Q: What does one-shot HSE06 on r²SCAN+rVV10 orbitals and geometries give for a freestanding (100)-oriented Hf0.5Zr0.5O2 thin film 4 cation layers thick, cut from the ferroelectric orthorhombic Pca2_1 phase (polar axis along c, alternating Hf and Zr planes, clean surfaces) (remark: not checked against measurements; it may have no barrier to the lower form; only metastable; the k-mesh can miss a band edge)?
A: The electron affinity E_vac − E_C (bulk E_C, surface with positive bound polarization charge) is 2.82 eV and the χ (bulk CBM, P⁻ surface) is 2.87 eV.

Task: estimate the r²SCAN+rVV10 result for a free-standing (01-12) film of 8 cation layers cut from α (corundum, R-3c) Al2O3 (indexed on a 4.8 × 4.8 × 13.0 Å cell, at +2% biaxial strain, bare) (remark: not checked against measurements; the k-mesh can miss a band edge).
Answer: depth of the bulk conduction band minimum below the mean vacuum level of the two faces 0.41 eV